DFT results

| Formula | Space group | System | Functional | Remark | Result |
|---|---|---|---|---|---|
| CaCoNiGe2(1 0 0) surface | I-4m2 | slab thickness = 7.9 Å | optB88-vdW | doubtful: it includes the strain energy of another functional's geometry | surface energy per unit area 1.49 J m⁻² |
| K2CdSnS4(1 0 0) surface | I-42m | slab thickness = 15.4 Å | PBEsol | - | electron affinity (EA) 3.79 eV |
| ordered Mg0.125Zn0.875O | C2/m | Ni_Zn (site 1 of 4), 1 out of 21 | r²SCAN | - | lattice parameter a 9.979 angstrom; lattice parameter b 3.011 angstrom; c 10.42 angstrom; average distance from the impurity site to the 6 nearest atoms 2.110 angstrom; volume change per atom -0.285 % |
| Pb6SnSe4Te3 | Cm | - | PBEsol | - | calculated largest gap near EF 0.226 eV; calculated gap between the highest occupied and lowest unoccupied levels 0.226 eV |
| Ti2Nb2C3 | P-1 | Ti_Nb^0, supercell size: 28 atoms, reference: pure elements | PBEsol | - | E_f -0.34 eV |
| V2AgO6(1 0 0) surface | P-1 | slab thickness = 13.8 Å | PBEsol | - | surface energy per unit area 0.41 J m⁻² |
| Hf2Zr2TaS10 | P-3m1 | O_i^0, supercell size: 45 atoms, reference: pure elements | r²SCAN | doubtful: it includes the strain energy of another functional's geometry | E_f -0.65 eV |
| ScMn2Ga4(1 0 1) surface | I4/mmm | slab thickness = 11.9 Å | SOGGA | - | total magnetic moment per atom 0.73 μB/atom |
| YLu2Au5 | Amm2 | - | PBEsol | - | average volume per atom 20.8 Å³ per atom |
| TaCoAl2(1 1 0) surface | P4/mmm | slab thickness = 6.0 Å | LDA | doubtful | workfunction 4.43 eV |
| AgInGa2 | P4/mmm | Au_Ag, 1 out of 8 | PBEsol | - | ΔE_sub -0.39 eV |
| Pd2Au6Al | - | film, in (100) orientation,, ~14 Å thick, indexed on the ordered crystal's axes | HSE06 | doubtful | workfunction 4.93 eV |
| LaRhGe2 | Cmcm | V_Rh^0, supercell size: 32 atoms, reference: pure elements | r2SCAN+rVV10 | doubtful: it includes the strain energy of another functional's geometry | E_f 2.08 eV |
| CsMgBr3 (cesium magnesium bromide) | P63/mmc | (10-10) surface plane, slab thickness = 13.1 Å | HSE06 | - | calculated minimum direct band gap 5.342 eV |
| In3AlAs4 | R-3m | Pb substituting for In (site 2 of 2), 1 in 12 | LDA | - | density of states within about 0.4 eV of the Fermi energy 0.489 states/eV per atom |
| Au7CuIn2Sb2 | C2/m | Cu_In^0, supercell of 24 atoms | PBEsol | - | mean radial displacement of the defect's first coordination shell (positive outward) -0.094 angstrom; largest displacement of a host atom 0.235 angstrom |